DFT results

bcc Ta | PBE+SOC | density of states N(E) averaged over approximately E_F ± 0.2 eV 1.355 states/eV per atom | mean carrier speed at the Fermi energy 5.955 10⁵ m/s
δ-TiN, +0.5% biaxial strain in the (110) plane | GGA-PBEsol | D_calc 5.494 g/cm³ | nearest-neighbor distance averaged over all atoms 2.104 Å | d_min(Ti–first shell) 2.104 Å | longest Ti–neighbour distance in the first coordination sphere 2.112 Å | ε_zz (z normal to the (110) plane) -0.312 %; vs expt.: unstrained TiN (cubic, Fm-3m): density 5.44 g/cm³ (theoretical density)
CaC2-I, at 15 GPa | GW (G₀W₀@PBE) | calculated direct gap E_g,dir 3.579 eV
ordered Mg0.5Zn0.5O (space group R-3m, #166), +0.8% uniaxial strain along [1-100] | rigid-ion Morse (force field) | strain energy 0.496 meV per atom | σ_uniaxial (tensile > 0) 2.093 GPa
B2 RuAl, +2.4% biaxial strain in the (001) plane | GGA-PBE | ρ_0λ within the basal plane 5.898 10⁻¹⁶ Ω m² | ρ × λ parallel to the c axis 5.271 10⁻¹⁶ Ω m²
ordered Mg2Si0.5Ge0.5 (space group P4/mmm, #123) | GGA-PBEsol | compression modulus 54 GPa
KInTe2 (space group I4/mcm) | GGA-PBEsol | compression modulus 19 GPa
ordered In0.75Ga0.25As (space group P-4m2, #115), on the lattice of In3GaP4 | GGA-PBEsol (remark: doubtful: the gap is so narrow that the bands may be inverted) | direction-averaged hole mass m_h (harmonic mean) 0.055 m₀